DFT results

Q: What does harmonic transition-state theory on RPBE//rev-vdW-DF2 give for the surface reaction CH3C(CH3)N* → CH3C(CH2)N* + H* over η2-CuAl(001) (Al/Cu termination, b < c < a setting)?
A: The log10 k_fwd (s⁻¹) at 200 °C is -0.9, the log10 k_fwd (s⁻¹) at 300 °C is 1.3, the log10 k_fwd (s⁻¹) at 400 °C is 2.8 and the log10 of the site-normalized backward rate constant in s⁻¹ at unit coverages, 300 °C is 4.0.